Simulation summary

## HoY2O4I (P4/mmm), on the lattice of HoBi2O4I
DFT-PBEsol results
mean nearest-neighbour distance: 2.371 angstrom
average distance from the Y site to its 4 nearest neighbors: 2.149 angstrom

## tetragonal Co2PtSc (P4/mmm)
DFT-HSE06 results
average volume per atom: 15 A^3/atom

## Mg4PbP2Bi2 (P4/mmm)
PET-OMat-S (machine-learned potential) results
elastic stiffness constant C11: 51.12 GPa
elastic stiffness constant C12: 29.23 GPa
elastic stiffness constant C13: 21.84 GPa
elastic stiffness constant C33: 52.70 GPa
elastic stiffness constant C44: -13.81 GPa

## cubic Pt7Y (Fm-3m)
PET-OMAD-S (machine-learned potential) results
remark: without LO-TO splitting
ω_max(Γ): 217 1/cm

## cubic CaNaAs (F-43m)
DFT-HSE06 results
remark: doubtful
hole conductivity effective mass (directional harmonic mean): 2.265 m0

## orthorhombic Co2N (Pnnm)
AM05 results
average DOS within approximately ±0.4 eV of the Fermi level: 0.873 states/eV per atom

## tetragonal NiCo3Ta2Si4 (P-4m2)
PBEsol+SOC results
maximum local spin moment: 0.375 Bohr magnetons
maximum on-site orbital magnetic moment (absolute value): 0.031 Bohr magnetons

## monoclinic ordered Bi2S0.5Te2.5 (Cm)
GFN1-xTB (tight binding) results
lowest zone-centre optic mode frequency (negative when imaginary): 31.74 1/cm

## orthorhombic HgBeGe2P4 (Aem2)
DFT-HSE06 results
enthalpy of formation: -0.1 eV/atom

## BaTiO3 (Amm2), +3% shear strain between [010] and [100]
DFT-HSE06 results
calculated Eg (direct): 4.312 eV
energy relative to the unstrained structure: 4.567 meV per atom
stress in shear: 3.767 GPa
expt.: unstrained BaTiO3 (tetragonal, P4mm): smallest direct gap = 3.13 eV (single crystal, 298 K, from k^2 extrapolation, optical absorption edge)

## orthorhombic PbB2O4 (Cccm)
vdW-DF-cx results
remark: doubtful: it includes the strain energy of another functional's geometry
enthalpy of formation: -2.2 eV/atom
expt.: PbB2O4 (phase not stated): formation enthalpy = -1556 kJ/mol (298 K)

## Hf4CoP (P4/mcc)
PET-OMat-S (machine-learned potential) results
average volume per atom: 18 A^3/atom

## tetragonal AlCuTe2 (P42/m)
DFT-PBEsol results
elastic stiffness constant C13: 1.73 GPa
elastic stiffness constant C33: 28.19 GPa
elastic stiffness constant C44: 1.05 GPa
Poisson's ratio (Hill): 0.323

## triclinic ordered Sr0.5Ca0.5Ti2O5 (P1), -2% isotropic strain within the (100) plane
PET-MAD-S 1.6 (machine-learned potential) results
average volume per atom: 13 A^3/atom

## triclinic C4H4O2 (P-1), pressurized to 4 GPa
HSE06+D3 results
lowest zone-centre optic mode frequency (negative when imaginary): 93.71 1/cm

## trigonal ordered GaTe0.25Se0.5S0.25 (P3m1)
PBEsol+D3(BJ) results
remark: doubtful: it includes the strain energy of another functional's geometry
enthalpy of formation: -0.5 eV/atom

## tetragonal AuFe4Hf5 (P4/mmm)
DFT-r2SCAN results
lowest zone-centre optic mode frequency (negative when imaginary): 37.80 1/cm

## tetragonal Au4Pt2Ca (I4/mmm), uniaxial [110] strain of -2.4%
HISS results
calculated Eg: 0.0 eV

## rhombohedral Pb4GeSe3Te2 (R-3m)
DFT-HSE06 results
CBM effective mass: 0.16 m0

## tetragonal Zr3SnSr2O9 (P4/mmm)
DFT-PBEsol results
average volume per atom: 14 A^3/atom

## cubic NiF2 (Pa-3), keeping the PdF2 lattice
evGW0@r²SCAN results
calculated Eg: 6.4 eV
expt.: unstrained NiF2 (P42/mnm): band gap = 9.0 eV

## rhombohedral AuBa2N (R-3m)
DFT-PBEsol results
bulk modulus B: 43 GPa

## tetragonal Ni4MoHf5 (P4/mmm)
DFT-PBEsol results
enthalpy of formation: -0.3 eV/atom

## Ti4GeN2 (Cmcm), -1.5% uniaxial strain along [100]
DFT-r2SCAN results
average DOS within approximately ±0.4 eV of the Fermi level: 0.491 states/eV per atom
energy relative to the unstrained structure: 2.216 meV per atom
uniaxial normal stress (compression negative): -3.604 GPa